First-principles data

compound, space group, method, remark, formation enthalpy [eV per atom]
In3PdMg12, P4/mmm, hybrid DFT (HSE06), doubtful: it includes the strain energy of another functional's geometry, -0.2
Bi2Mg2Ba, I4/mmm, PET-OMAD-S (machine-learned potential), -, -0.6
Ir2Ti2Ca, I4/mmm, MACE-MPA-0 (machine-learned potential), -, -0.7
ordered W2SnTe0.5S3.5Se2, P1, MACE-MPA-0 (machine-learned potential), doubtful: it includes the strain energy of another functional's geometry, -0.4
LaCo2GeN, Cmcm, DFT (PBEsol), -, -0.7
MoHf4Ge3, I4/mcm, DFT (r2SCAN), -, -0.6
Ag2NiCo3Sb8, Cm, DFT (r2SCAN), doubtful: it includes the strain energy of another functional's geometry, 0.0
MoW2Ta3, Cmmm, hybrid DFT (HSE06), doubtful: it includes the strain energy of another functional's geometry, -0.1
TiHf2S4Se2, C2/m, optPBE-vdW, doubtful: it includes the strain energy of another functional's geometry, -1.5
ordered Ba0.75Sr0.25RhCoSn2, I4mm, DFT (PBEsol), -, -0.4
Fe3Ni3Pt8In2, Fmm2, hybrid DFT (HSE06), doubtful: it includes the strain energy of another functional's geometry, -0.5
RbSbTe2, R3m, PET-MAD-S 1.6 (machine-learned potential), -, -0.6
TaSr2BaN3, Amm2, SG4, doubtful: it includes the strain energy of another functional's geometry, -0.8
ZnCu2Cl4, I-42m, SOGGA, doubtful: it includes the strain energy of another functional's geometry, -0.7
Ni4Mo5TaRu6, Fmm2, MACE-MPA-0 (machine-learned potential), -, 0.1
Ir8V, I4/mmm, r2SCAN+SOC, doubtful: it includes the strain energy of another functional's geometry, -0.2